compound & symmetry & case & method & result \\
\hline
anatase titanium(IV) oxide & - & Cr$_{Ti}$, q = +1, S = 1/2, approximate Cs symmetry & HSE & spin population summed over all Cr atoms 1.18 electrons; spin population summed over all O atoms -0.21 electrons; spin population summed over all Ti atoms 0.03 electrons \\
diamond-cubic germanium & No. 227 & Cr$_{i}$, lattice fixed at experiment, charge +1, spin S = 5/2, close to Td symmetry & DD-PBE0 on HSE06 geometries & spin population summed over all Cr atoms 4.00 electrons; spin population summed over all Ge atoms 1.00 electrons \\